| Formula | Case | Functional | Remark | Result |
|---|---|---|---|---|
| an O vacancy with added Cl near the interface of amorphous HfO2 on monolayer MoS2 | 1.1 Å into the amorphous HfO2 from interface 1 | HISS | one site in one model; the defect moves or rebonds away from this site; a lower structure may be missing; not checked against measurements | atomic Cl binding energy (positive if bound), E_F at the VBM of single-layer MoS₂ 0.60 eV; E_bind (free Cl atom reference, >0 = bound), E_F at midgap of single-layer MoS₂ 1.67 eV; energy released on binding a free Cl atom, Fermi level at the conduction band minimum of monolayer MoS₂ 2.74 eV |
| near-interface Si2O≡Si• center with added Cl in HfSiO₄/Si(001) | 0.6 Å from the bottom HfSiO₄/Si(001) interface (interface 2), on the Si side | r2SCAN | one site in one model; the site was built around H, so may be tight; a lower structure may be missing; not checked against measurements | binding energy with respect to atomic Cl (positive = exothermic binding), q = 0 → 0 3.74 eV; chlorine binding energy referenced to the free atom for a Fermi level at the silicon valence band edge (positive when bound) 3.65 eV; BE relative to gas-phase atomic Cl (E_F = (E_C + E_V)/2 of Si, positive = favorable binding) 3.74 eV; Cl binding energy with respect to the isolated atom, Fermi energy at the conduction-band edge of Si (positive if binding is favourable) 3.74 eV |
| missing O atom with Cl added, near the boundary of amorphous La₂O₃ on amorphous SiO₂ | z = 1.8 Å into amorphous La₂O₃, with z = 0 at interface 1 | r2SCAN | one site in one model; the defect moves or rebonds away from this site; a lower structure may be missing; includes a wider rearrangement of the stack; not checked against measurements | binding energy of Cl relative to a free Cl atom (positive if bound), Fermi level at the VBM of amorphous La₂O₃ 2.00 eV; energy gain on capture of a free Cl atom (positive if bound), Fermi level at the centre of the a-La₂O₃ gap 3.86 eV |
| triply Si-backbonded Si dangling-bond defect with additional Cl close to where Al₂O₃ meets the (001) face of silicon | 0.6 Å from the bottom Al₂O₃/Si(001) interface (interface 2), on the Si side | r2SCAN | one site in one model; the site was built around H, so may be tight; a lower structure may be missing; not checked against measurements | binding energy with respect to atomic Cl (positive = exothermic binding), q = 0 → 0 4.20 eV; chlorine binding energy referenced to the free atom for a Fermi level at the silicon valence band edge (positive when bound) 4.20 eV; BE relative to gas-phase atomic Cl (E_F = (E_C + E_V)/2 of Si, positive = favorable binding) 4.20 eV; Cl binding energy with respect to the isolated atom, Fermi energy at the conduction-band edge of Si (positive if binding is favourable) 3.94 eV |